Computed values

HSE06 on r2SCAN geometries run on amorphous InGaZnO4 (cooled at 270 K/ps), O atom (bonded to 1 In, 1 Ga and 2 Zn; 2.31 Å from the defect) at an O vacancy (charge 0; the missing O was bonded to 1 In and 2 Ga; nearest metals Ga at 1.4 Å, Ga at 1.5 Å, In at 2.3 Å, In at 3.3 Å and In at 3.7 Å) (remark: such values missed their lab check; a learned potential made the glass; includes a lasting rearrangement of the glass) finished: ¹⁷O quadrupole coupling C_Q (eQV_zz/h) = -0.88 MHz